Simulation summary

Task: estimate the LAK on r2SCAN geometries result for an O atom (bonded to 3 In; 3.22 Å from the defect) at interstitial H (charge +1; as a hydroxyl; nearest metals In at 2.8 Å, In at 2.8 Å, Ga at 2.8 Å, In at 2.9 Å and Ga at 2.9 Å) in amorphous InGaZnO4 of low density (4.75 g/cm³) (remark: such values missed their lab check; a learned potential made the glass).
Answer: electric quadrupole coupling constant C_Q of the O-17 nucleus 5.37 MHz